Calculated properties

At the GGA-PBE level, MgPb [P4/mmm] shows a computed band gap of 0.00 eV.

At the GGA-PBE level, orthorhombic Hf4Zr2AlGa [Pmm2] shows a density of states within about 0.4 eV of the Fermi level of 0.944 states/eV per atom.

According to HSE, the (11-20) surface plane of trigonal Li3LaPSb [P3m1] (8.9-Å-thick slab) has a computed band gap of 1.34 eV.

At the rSCAN level, SnGe3Si2N8 [Pm] shows a computed widest gap near the Fermi level of 2.694 eV and a computed gap between filled and empty levels of 2.694 eV.

At the GGA-PBEsol level, orthorhombic Zr3WRu2Si3 [Amm2] shows a lattice constant a of 3.499 Å, a lattice constant b of 11.78 Å, a lattice constant c of 6.908 Å, a density of 8.679 g/cm³, a mean distance to the nearest neighbour of 2.565 Å and a shortest distance between two atoms of 2.421 Å.

According to PBE+D3(BJ), an I-on-Te substitution (ITe) (site 1 of 2) in trigonal Sn2SSeTe2 [P3m1] (1/8 substitution) has a substitution energy of -0.81 eV.

At the rev-vdW-DF2 level, monoclinic W2MoS4Se2 [Cm] shows a hole mass (harmonic mean over directions) of 0.682 m_e.

At the LDA level, the (101) surface plane of tetragonal Bi2O2Se [I4/mmm] (11.0-Å-thick slab) shows a computed smallest direct gap of 1.411 eV.

At the r²SCAN level, a Si-on-B substitution (SiB) in rhombohedral Al5BN6 [R3] (1/4 substitution) shows a substitution energy of 1.64 eV.

At the GGA-PBE level, TiCu2Al [P4mm] shows a formation energy of -0.20 eV per atom.

Experimentally, HfO2 (phase not stated) has a density of 10.2 g/cm³. At the GGA-PBEsol level, rutile HfO2 shows a lattice constant a of 4.839 Å, a lattice constant c of 3.215 Å, a density of 9.286 g/cm³, a mean distance to the nearest neighbour of 2.087 Å and a shortest distance between two atoms of 2.087 Å.

According to r²SCAN+D3(BJ), trigonal In6As3Sb2P [P31m] has a formation energy of -0.29 eV per atom.